Compound & Symmetry & System & Method & Ionization energy [eV] \\
\hline
C36H34N2NiO6 & P-1 & (01-1) surface, ending in H over H (out of C2OH), H, CH, H, H (out of CH2), C2H (out of C3H2), C (out of CN), N (out of CN), CH (out of C3H2), CH (out of CH2), H, C, C2O (out of C2OH) and 3 H, from the bulk band edges & r2SCAN+rVV10 & 4.8 \\
orthorhombic VO$_{2}$ (vanadium dioxide) & #29 & (010)-oriented surface, O-terminated, with V, O and O beneath, from the bulk band edges & HSE06 hybrid DFT & 7.7 \\